Computed values

At the HSE06 level, NaBaTbWO6 [F-43m] (remark: 4f levels left out) shows a computed smallest direct band-gap energy E$_{g}$,dir of 3.94 eV, a bandgap calculated with spin–orbit coupling (SOC) of 3.87 eV and a computed E$_{g}$^dir (with SOC) of 3.88 eV.

According to HSE06, rhombohedral NaInI$_{2}$ (sodium indium iodide) [#160] has a computed smallest direct band-gap energy E$_{g}$,dir of 3.15 eV, a bandgap calculated with spin–orbit coupling (SOC) of 2.53 eV and a computed E$_{g}$^dir (with SOC) of 3.02 eV.

According to HSE06, tetragonal Rb$_{3}$RuOF$_{5}$ [#107] has a computed smallest direct band-gap energy E$_{g}$,dir of 3.31 eV.

According to r2SCAN+rVV10, triclinic C$_{30}$H$_{36}$S$_{4}$ [#2] has a computed smallest direct band-gap energy E$_{g}$,dir of 1.70 eV.